Computed values

Crystal & Case & Method & Quadrupole coupling eQVzz/h of ¹¹⁵In [MHz] & Net spin on the atom (in its Voronoi cell) [electrons] \\
\hline
cubic indium oxide & O–Mo complex (O_i–Mo_In), charge 0, spin 1/2, on the In site with 6 O at a mean 2.19 Å, about C1 symmetry, nucleus: In with 6 O at 2.12 to 2.22 Å, 3.66 Å from the atom with the most spin & PBEsol on HSE06 geometries & 222 & 0.004 \\